HSE06 gives wz-Al0.75Sc0.25N:Ca,Si with 4.17% Ca and 4.17% Si as percentages of all cation sites (zero external stress, random alloy modelled by one Al32Sc12Si2Ca2N48 SQS) a static dielectric tensor component ε11 = ε22 at constant strain (3 ∥ c) of 9.17 and a static dielectric constant parallel to c at constant strain, ε∥^S of 12.29.
RPBE predicts that a single Ru adatom on one layer of pseudomorphic Co on Rh(111) (remark: not checked against measurements; it's partly embedded in the top layer; functionals disagree on its spin; the added element's arrangement is assumed) has a hopping diffusion barrier E_hop along the lowest-barrier direction of 0.048 eV.
PBEsol predicts that wurtzite-structure Al0.75Sc0.25N with 6.25% cation-site occupancy by silicon and 2.08% charge-compensating metal-site vacancies ((0001) film, biaxial strain ε = -1%, one quasi-random cation arrangement in an Al32Sc12Si3N48 cell) (remark: the same calculation in HSE06 missed its lab check) has a calculated band-gap energy (counting any defect levels) of 2.75 eV.
DD-r2SCAN predicts that the V_N defect in β-trisilicon tetranitride (P63/m, #176) (energetically preferred configuration in each charge state) (remark: not checked against measurements) has an Ω_rel for q = -1 with EF at the valence-band maximum of -2.8 Å³, a relaxation volume in charge state -1 with the Fermi level at the conduction band minimum of -5.0 Å³, a slope of defect formation energy vs. (001) biaxial tensile strain, charge state -1, Fermi level at VBM of 300 meV/%, a lowest slope of formation energy vs. tensile strain among defect orientations, uniaxial stress along [100], charge -1, Fermi level at the valence band maximum of 20 meV/% and a max. dE_f/dε over orientations (uniaxial stress ∥ [100], tensile ε > 0, q = -1, EF = E_VBM) of 153 meV/%.
ωB97M-V//r2SCAN+rVV10 gives atomic F adsorbate on non-crystalline SiO2 with 4.1 OH per nm² (surface concentration 0.69E14 cm-2) (remark: the same calculation in r2SCAN+rVV10 missed its lab check; one small patch, and a learned potential made the glass; the surface is metastable, as it has a lower form; a bond of the surface opens) an E_ads (negative for stable adsorption) of -1.84 eV and an adsorption energy using one-half the total energy of free F2 as the zero of -1.02 eV.
ωB97M(2)//PBE0-D3(BJ) gives the gas-phase reaction In(acac) → In + acac (acac: acetylacetonato) (remark: not checked against measurements; spin-orbit coupling is treated only roughly) an enthalpy of bond dissociation at 298 K of 379.2 kJ/mol.
r2SCAN+rVV10 predicts that an O atom (bonded to H and C) of intact adsorbed hexafluoroacetylacetone (enol) on bare Si0.5Ge0.5(100) in the p(2×2) buckled-dimer reconstruction (areal coverage of 0.82 per square nanometer) (remark: one random arrangement of the alloy) has a bond length d(O-H) of 0.97 angstrom, a bond length d(O-C) of 1.43 angstrom and a Δz above the uppermost heavy atom of the adsorbate-free surface of 1.7 angstrom.
r2SCAN gives an In atom (bonded to 4 O; to 5 O without the defect; 2.09 Å from the defect) at an O vacancy holding one H (charge +1; as H on metal; the missing O was bonded to 3 In and 1 Zn; nearest metals Zn at 2.0 Å, In at 2.1 Å, In at 2.2 Å, In at 2.7 Å and Zn at 2.8 Å) in In-Zn-O in the amorphous phase (In:Zn at. ratio 1:3) (remark: such values missed their lab check, which had only other elements; a learned potential made the glass) an indium-115 quadrupolar coupling C_Q of -288 MHz and an EFG tensor asymmetry of 0.55.
transition-state theory on rev-vdW-DF2//r2SCAN+rVV10 predicts that the reaction [C4H9S]* + MoCp2H2 → H* + [C4H9S]MoH(C5H5)2 (MoCp2H2 = bis(cyclopentadienyl)dihydridomolybdenum) at a full inhibitor layer of butanethiol (bound by BuSH → C4H9S* + ½ H2; 5.6 per nm²), less one molecule per cell, on clean (100)-oriented TiN surface (1.78 nm² supercell, gas pressure 10 Pa) (remark: not checked against measurements; a higher saddle may lie on the way; from a constrained structure, not a true saddle; the reference layer relaxed to a lower form; with estimated vibrations) has an Arrhenius activation energy of the reaction from the adsorbed state at 250 °C of 2.76 eV, a log10 k_fwd (k_fwd in s⁻¹, adsorbed reactant) at 250 °C of -14.3 and a log10 of the reaction probability at 250 °C of -28.1.
LDA gives polar orthorhombic (Pca21) ZrO2 with Gd on 6.25% of the cation sites and compensating vacancies on 1.56% of the O sites ((001) film at +3% biaxial strain, one quasi-random Zr30Gd2O63 cell, uniform polarization reversal through the tetragonal structure) (remark: not checked against measurements; the tetragonal structure is no minimum here, so the path may pass by others) a ferroelectric switching barrier of 20.2 meV per formula unit, an energy difference between the reversed and initial states at fixed dopant positions of 11.1 meV per formula unit and a ferroelectric polarization Ps along c, half of the total reversal 2P_s of 42.3 μC cm⁻².
r2SCAN + Landauer transport predicts that interstitial O impurity at an asymmetric Σ27 grain boundary in fcc Cu, (1 -4 1)/(-11 -4 5), misorientation 35.4° (site ranked 30 of 91 by stability with a machine-learned interatomic potential (1 = most stable), 1.23 solute atoms/nm²) (remark: this method missed its lab check on pure metals' clean boundaries) has an additional specific resistance due to the solute of 0.153 fΩ m², a resistance-area product of 0.320 fΩ m², an average probability of electron reflection of 26.5 % and an areal Landauer conductance of 0.8305 ×10¹⁵ S/m².
rev-vdW-DF2 gives solid Ga(C10H18NO2)2Cl (C10H18NO2 has SMILES CCOCCCN=C(C)C=C(C)[O-]) (P21/c phase, molecular solid, 4 formula units in each primitive cell) a D_calc of 1.376 g/cc and a lattice parameter along the unique axis of 13.965 angstrom.
RPBE//r2SCAN+rVV10 predicts that the reaction GeH4(g) → GeH3* + H* (dissociative adsorption) at the two atoms of one dimer (bare Si and bare Si) on otherwise H-covered Si(001)-2×1 (2.36 nm² cell) (remark: r2SCAN+rVV10 missed its lab check on barriers) has an activation barrier relative to the adsorbed state of 0.35 eV, an apparent activation energy (TS relative to the separated reactants) of 0.38 eV, a backward reaction barrier of 2.30 eV and an overall energy barrier (largest rise from any state to a later one) of 0.38 eV.
PBEsol gives interstitial H at the Σ9 (221)[1-10] symmetric tilt grain boundary in fluorite CoSi2 (one segregated atom for every 1.27 nm² of boundary) (remark: not checked against measurements) an E_seg,min (bulk interstitial reference in CoSi2, negative = bound) of -0.67 eV.
RPBE on rescaled PBEsol geometries predicts that a suspended (0001)-oriented film, 0.2 nm in thickness, of cobalt metal (P63/mmc, #194) (1 monolayer, 300 K, transport along [1-100]) (remark: not checked against measurements) has a width-normalized ballistic conductance of 7.69 G₀/nm, a ballistic Landauer conductance per cross-sectional area G/A of 2.94 ×10¹⁵ S/m², a bulk-normalized ballistic conductance per area of 2.84, an electrical conductivity normalized to the bulk value for the same constant relaxation time of 2.98 and a majority-spin fraction of the ballistic conductance of 21 %.
transition-state theory on ωB97M-V//r2SCAN+rVV10 gives the reaction O-[C4H12NSi]* + MoCp2H2 → O-MoH(C5H5)2* + [C4H12NSi]H (MoCp2H2 = bis(cyclopentadienyl)dihydridomolybdenum) at a full inhibitor layer of bis(dimethylamino)dimethylsilane (bound by SiMe2(NMe2)2 + H* → SiC4H12N* + C2H7N; 1.8 per nm²) on amorphous Al2O3 surface with an OH density of 7.2 nm⁻² (1.11 nm² supercell, gas pressure 10 Pa) (remark: not checked against measurements; from a constrained structure, not a true saddle; one patch of a glass that a learned potential made; the slab has a lower form; the true top may be higher; with estimated vibrations) a log10 k_fwd (k_fwd in s⁻¹, adsorbed reactant) at 250 °C of -14.0.
PBEsol ΔSCF on r2SCAN+rVV10 geometries gives a Hf atom (in C12H30HfN3; bonded to 3 N and C, and to 2 O of the surface) of the adsorbed product of the step O-H* + Hf(NEt2)4 → O-Hf(NEt2)3* + HNEt2 on hydroxylated monoclinic HfO2(-111), with 2.3 terminal OH and 2.3 bridging OH per nm² (coverage 0.76 per nm²) (remark: its lab check passed, but had no case like this; the product may have lower forms; less sure for a transition metal in a compound) a XPS chemical shift of Hf 4f7/2 from the substrate component of -0.63 eV.
ωB97M-V/SMD//B3LYP-D4 predicts that the aqueous cleavage of the Si-O bond of Si(CH3)3-OH (a cluster model of a low-k organosilicate) by HF2⁻ (3 further explicit waters, etchant at 1 mol/L, direct path with no adduct) (remark: this method missed its lab check) has a gas-phase electronic energy term in the Gibbs free energy barrier ΔG‡ at 25 °C of 10.8 kJ/mol, an implicit solvation term in ΔG‡ (25 °C) of 14.7 kJ/mol, a ΔZPE term of the free-energy barrier ΔG‡ at 25 °C of 4.8 kJ/mol, a thermal enthalpy component of the free energy barrier at 25 °C of 3.5 kJ/mol and an entropy term (-TΔS) of the free energy barrier at 25 °C of 43.6 kJ/mol.
transition-state theory on ωB97M-V//PBE0-D3(BJ) gives the gas-phase reaction TaF5 + NH3 → TaF4(NH2) + HF (remark: not checked against measurements; the saddle lies below the separated products; the barrier from the reactants' complex may be much higher) a lg(k′/s⁻¹) at 200 °C and 100 Pa coreactant partial pressure, pseudo-first-order of -2.2, a lg(k′/s⁻¹) at 300 °C and 100 Pa coreactant partial pressure, pseudo-first-order of -1.2 and a lg(k′/s⁻¹) at 400 °C and 100 Pa coreactant partial pressure, pseudo-first-order of -0.6.
HSE06 ΔSCF on r2SCAN geometries predicts that an In atom (neighbours O at 2.12, 2.12, 2.14, 2.16 and 2.18 Å; nearest metal Zn at 3.00 Å) in amorphous In-Ga-Zn oxide (In:Ga:Zn = 3:1:2) (defect-free, quenched sample 7) (remark: not checked against measurements; a learned potential made the glass) has an In 3d binding energy relative to the average for indium in the defect-free film of -0.06 eV.
r2SCAN on r2SCAN+rVV10 geometries gives one Ar atom in hydrogenated a-SiC containing 42 atom % H (Si40C44H60 supercell) (energetically preferred site in one glass model, centered 2.14 Å from the nearest atom of the unperturbed network, closest approach Ar–H at 2.22 Å) (remark: not checked against measurements; the glass is a bond-switching model) a solution energy E_sol (gas-phase reference, negative = bound) of 0.60 eV.
r2SCAN+rVV10 predicts that SnO2(110) (rutile, fluorinated, 4.7 terminal + 4.7 bridging F per nm²) after 1:2 replacement of O by F at 4.7 O sites per nm² (1.29 nm² slab cell) (remark: a rebuilt layer, which a real surface needn't reach; sensitive to the slab's thickness) has a number of severed backbonds in the slab cell of 1.
r2SCAN + SOC + Boltzmann transport gives tetragonal pentamolybdenum trisilicide (remark: the same calculation in r2SCAN missed its lab check; the mean free path is too short for Boltzmann transport to be reliable) a λa at 295 K, electron mean free path from (ρλ)_a/ρph,a of 3.73 nm, an electron mean free path in the c direction at 295 K, as the ρλ product over the electron-phonon resistivity of 3.59 nm, an a-axis electron mean free path at 295 K (current-weighted average) of 4.15 nm and a λe along c (current-weighted, T = 295 K) of 4.10 nm.
LAK on r2SCAN geometries predicts that an O atom (bonded to 2 Ga and 2 Zn; 3.97 Å from the defect) at an O vacancy (charge +2; the missing O was bonded to 2 In and 2 Zn; nearest metals In at 2.0 Å, Zn at 2.2 Å, Zn at 2.3 Å, Ga at 3.4 Å and Ga at 3.8 Å) in underdense amorphous InGaZnO4 of density 5.24 g/cm³ (remark: such values missed their lab check; a learned potential made the glass; includes a lasting rearrangement of the glass; the sign means little, as η is near 1) has a ¹⁷O quadrupole coupling C_Q (eQV_zz/h) of -2.53 MHz.